Calculated properties

- decomposition of adsorbed Hf(HI)(NH)I3 to adsorbed Hf(NH)I3 and adsorbed HI on Hf/N-terminated HfN(100): optB88-vdW//rev-vdW-DF2 (remark: the same calculation in rev-vdW-DF2 missed its lab check; freeing the products takes more than this barrier; a reactant or product has no intact minimum) Ea from the adsorbed reactant 0.19 eV
- the reaction Ir(cod)(Cp)* → Ir(Cp)* + cod* on Ir(211) precovered with 5.5 H per nm², 1.82 nm² cell, cod: 1,5-cyclooctadiene: optB88-vdW//rev-vdW-DF2 (remark: the same calculation in rev-vdW-DF2 missed its lab check on clean surfaces' barriers; an adsorbate's ring lies on the surface, and has nearly left its metal; the barrier may be far too high, as the path may not begin at the reactant's lowest pose; DFT didn't follow the whole path) Ea from the adsorbed reactant 1.36 eV
- the reaction Al(CH3CH(CH2)CH3)(Me-amd)* → Al(CH3CH(CH2)CH3)* + Me-amd* on Al/Ru-terminated RuAl(110), Me-amd: N,N'-dimethylacetamidinate: rev-vdW-DF2 (remark: this method missed its lab check) Ea from the adsorbed reactant 0.26 eV
- decomposition of SiClF3* into SiClF2* and F* over the Mo/Si-terminated (110) facet of MoSi2 in its tetragonal phase: rev-vdW-DF2 (remark: this method missed its lab check; DFT didn't follow the whole path) Ea from the adsorbed reactant 0.54 eV, energy of the activated complex relative to the reactant in the gas phase 0.08 eV
- elementary step CH3CHO* → CH3CO* + H* on the Al/Cu-terminated η2-CuAl(001) surface, with cell axes ordered b < c < a: r2SCAN+rVV10//rev-vdW-DF2 (remark: the same calculation in rev-vdW-DF2 missed its lab check) Ea from the adsorbed reactant 0.67 eV, energy of the activated complex relative to the reactant in the gas phase -1.29 eV
- H2O(ads) → OH(ads) + H(ads) on Rh(211) at a CH2CHCH2 precoverage of 2.8 nm⁻², surface cell area 1.07 nm²: rev-vdW-DF2 (remark: this method missed its lab check on clean surfaces' barriers) Ea from the adsorbed reactant 0.71 eV, Ea of the reverse step, with the products adsorbed apart as the reference 0.96 eV, transition-state energy relative to that on the clean surface, both referenced to the gas phase 0.27 eV
- dissociation of adsorbed SiH3Cl into adsorbed SiH3 and adsorbed Cl on the Si-terminated (10-12) surface of NbSi2 precovered with 9.1 Cl per nm², surface cell area 1.53 nm²: optB88-vdW//rev-vdW-DF2 (remark: the same calculation in rev-vdW-DF2 missed its lab check on clean surfaces' barriers; the surface itself rearranges; the layer rearranges into a lower form than its reference; an adsorbed state may be short-lived; the layer has a lower arrangement that the search missed; the barrier may be too high, as the path starts above the reactants' lowest state; counts from the reactant's rearranged layer; the top may be too high, as its layer is in a higher form than the reactant's; the search may have missed a lower arrangement of the layer; may include a further rebuilding of the surface) Ea from the adsorbed reactant 2.49 eV
- the reaction Al(CH3CH(CH2)CH3)(iPr-amd)* → Al(iPr-amd)* + CH3CH(CH2)CH3* on Al-terminated Ni2Al3(10-11), iPr-amd: N,N'-diisopropylacetamidinate: r2SCAN+rVV10//rev-vdW-DF2 (remark: the same calculation in rev-vdW-DF2 missed its lab check; a much lower path may exist) Ea from the adsorbed reactant 1.31 eV
- reaction Ti(HN(CH3)2)(N(CH3)2)Cp(NH)* → Ti(N(CH3)2)Cp(NH)* + HN(CH3)2* on N/Ti-terminated TiN(100): rev-vdW-DF2 (remark: this method missed its lab check) Ea from the adsorbed reactant 0.30 eV
- reaction Al(N(CH3)2)(Cp)* → Al(Cp)* + N(CH3)2* on Al/Cu-terminated θ-CuAl2(101): RPBE//rev-vdW-DF2 Ea from the adsorbed reactant 0.31 eV
- reaction Ni(CH2CHCH2)(Cp)* → Ni(CH2CHCH2)* + (Cp)* on Al/Ni-terminated NiAl(110) precovered with 3.0 (Cp) per nm², surface cell area 1.64 nm²: rev-vdW-DF2 (remark: this method missed its lab check on clean surfaces' barriers; the barrier may be too high, as the path starts above the reactants' lowest state; DFT didn't follow the whole path) Ea from the adsorbed reactant 2.15 eV, energy of the activated complex relative to the reactant in the gas phase 1.61 eV
- CH3CH(CH3)OH(ads) → CH3C(CH3)OH(ads) + H(ads) on Mo(110) at a CH2CHCHCH2 precoverage of 1.8 nm⁻², surface cell area 1.12 nm²: r2SCAN+rVV10//rev-vdW-DF2 (remark: the same calculation in rev-vdW-DF2 missed its lab check on clean surfaces' barriers; the layer has a lower arrangement that the search missed) Ea from the adsorbed reactant 1.01 eV, transition-state energy relative to that on the clean surface, both referenced to the gas phase 0.33 eV